Calculated properties

Calculations on InAlP2 (P-4m2) with Zn on 6.25% of the In sites (6.8×10²⁰ cm⁻³) (ordered alloy, periodic array of neutral dopants, at the undoped r2SCAN lattice, no spin-orbit coupling) with HSE06 on r2SCAN geometries (remark: not checked against measurements) yield a M<sub>rms</sub>·V<sub>cell</sub> for dopant scattering of holes (q = 0.55 Å⁻¹, states 0.19 eV from E<sub>v</sub>) of 42 eV Å³.
With r2SCAN, we obtain for BAs (F-43m) with Zn on 6.25% of the B sites (2.3×10²¹ cm⁻³) (periodic array of neutral dopants, at the undoped r2SCAN lattice, no spin-orbit coupling) (remark: not checked against measurements) a M<sub>rms</sub>·V<sub>cell</sub> for dopant scattering of holes (q = 0.93 Å⁻¹, states 0.52 eV from E<sub>v</sub>) of 130 eV Å³.
With r2SCAN, we obtain for Zn-substituted AlSb (F-43m, Al-site dopant fraction 6.25%, dopant concentration 1.1×10²¹ cm⁻³) (ordered neutral dopants, r2SCAN+rVV10 lattice parameters of the pristine host, spin-orbit coupling neglected) (remark: not checked against measurements) a M<sub>rms</sub>·V<sub>cell</sub> for dopant scattering of holes (q = 0.72 Å⁻¹, states 0.22 eV from E<sub>v</sub>) of 84 eV Å³.
Calculations on InSb (F-43m) with Be on 3.12% of the In sites (4.5×10²⁰ cm⁻³) (periodic array of neutral dopants, at the undoped r2SCAN+rVV10 lattice, no spin-orbit coupling) with LAK on r2SCAN geometries (remark: not checked against measurements) yield a M<sub>rms</sub>·V<sub>cell</sub> for dopant scattering of holes (q = 0.48 Å⁻¹, states 0.25 eV from E<sub>v</sub>) of 43 eV Å³.
With r2SCAN, we obtain for heavily Mg-doped 4H-SiC (P6_3mc) with 2.78% substitution on the C sublattice (1.3×10²¹ cm⁻³) (periodic array of neutral dopants, site beside 4 Si (quasi-cubic), at the undoped r2SCAN lattice, site symmetry 1, no spin-orbit coupling) (remark: not checked against measurements; another form is close in energy, and other methods may prefer it) a M<sub>rms</sub>·V<sub>cell</sub> for dopant scattering of holes (q = 0.79 Å⁻¹, states 0.27 eV from E<sub>v</sub>) of 89 eV Å³.
With r2SCAN, we obtain for C-substituted BAs (F-43m, As-site dopant fraction 3.12%, dopant concentration 1.1×10²¹ cm⁻³) (regularly spaced neutral dopants, constrained to the pristine r2SCAN cell, no SO coupling) (remark: not checked against measurements) a M<sub>rms</sub>·V<sub>cell</sub> for dopant scattering of holes (q = 0.66 Å⁻¹, states 0.48 eV from E<sub>v</sub>) of 38 eV Å³.
With r2SCAN, we obtain for Zn-substituted GaP (F-43m, Ga-site dopant fraction 6.25%, dopant concentration 1.5×10²¹ cm⁻³) (regularly spaced neutral dopants, constrained to the pristine r2SCAN cell, no SO coupling) (remark: not checked against measurements) a M<sub>rms</sub>·V<sub>cell</sub> for dopant scattering of holes (q = 0.81 Å⁻¹, states 0.29 eV from E<sub>v</sub>) of 62 eV Å³.